DFT results

When Mn on the Ga site in beta-gallia (charge +1, spin 3/2, on the Ga site with 6 O at a mean 2.00 Å, about Cs symmetry, nucleus: O with 2 Ga at 1.87 Å and 1 Mn at 1.89 Å, 1.89 Å from the atom with the most spin) is calculated with hybrid DFT (HSE06), the net p spin on the atom (in its PAW sphere) is 0.007 electrons.
When Al at the Σ5 (210)[001] symmetric tilt grain boundary in fcc Cu (substituting for Cu, 7.0 solute atoms per nm²) is calculated with DFT (r2SCAN), the shortest Al-Cu distance is 2.64 Å, the Bader charge of the Al solute is 1.40 e and the expansion normal to the boundary, relative to the clean one is 0.23 Å.
We ran hybrid DFT (HSE06) on interstitial H in amorphous InGaZnO4 (cooled at 270 K/ps) (mean over sites) (remark: a learned potential made the glass; not checked against measurements; the RPA puts such levels lower in energy; some of its traps are shallow in r2SCAN, and may ionise in a larger cell) and found that its transition level below conduction band (+1/-1) is -0.53 eV and its transition level below conduction band (+1/-1, after any downhill hop at each charge) is -0.51 eV.
We ran HSE06 on r2SCAN geometries on an In atom (bonded to 5 O at 2.08 to 2.27 Å) in amorphous In-Ga-Zn oxide (In:Ga:Zn = 1:2:1) (defect-free, quenched sample 1) (remark: such values missed their lab check, which had only other elements; a learned potential made the glass) and found that its quadrupole coupling C_Q of ¹¹⁵In is -172 MHz.